Ge–Ge bond oxidation in GeH2(OH)-GeH3 (a germanium cluster model) by H2SO5 in aqueous solution, microsolvated by 3 additional waters, 1 M etchant with its components preassociated, oxidation via a stepwise route by ωB97M-V/SMD//B3LYP-D4 (remark: this method missed its lab check; probably too high, as this functional overestimates saddles with a long O-O bond) => electronic energy of the third transition state relative to the separated reactants (2 Ge-O bonds form, Ge-Ge breaks, O-O breaks and H transfer) 71.4 kJ/mol